First-principles data

* gaseous Ge(OMe), name: methoxogermanium: ωB97X-D3(BJ) R_Ge–O 1.773 angstrom
* second reaction intermediate of Ge-O bond breaking in the wet etching of GeO$_{2}$ by aqueous HF$_{2}$⁻ (cluster model GeCl$_{2}$(OH)-OGeH$_{3}$), 3 further explicit waters, etchant at 1 mol/L, associative path; at this point: adduct: B3LYP-D4/C-PCM Ge–O distance to the leaving group 1.954 angstrom
* first transition state in the aqueous cleavage of the Ge-O bond of GeH3-OH by H2O2 (keeping its O-O bond), 3 further explicit waters, etchant at 1 mol/L, associative path; at this point: Ge-O forms and 4 H transfers: B3LYP-D4/C-PCM Ge–O distance to the leaving group 1.995 angstrom, imaginary-mode frequency ν$_{i}$ (magnitude) 287 cm^-1, internuclear distance of the nascent Ge–O bond 2.096 angstrom, angle between the incoming and leaving groups at the reaction center 170 °
* gaseous GeOI2⁻, doublet, anion of: diiodooxogermanium: ωB97X-D3(BJ) R_Ge–O 1.664 angstrom, centre-to-ligand Ge–I distance 2.644 angstrom, angle subtended at Ge by two I atoms 103 °, I–Ge–O interatomic angle 114 °